compound	theory	d_min(O–Rh), adsorbate O to surface Rh [angstrom]	d_min(C–Rh), adsorbate C to surface Rh [angstrom]	O–C bond length in the adsorbate [angstrom]	largest C-C bond length inside the adsorbate [angstrom]
cyclo[CH(O)CHCHCH2CHCH]* on Rh(100)	rev-vdW-DF2	2.09	2.16	1.45	1.51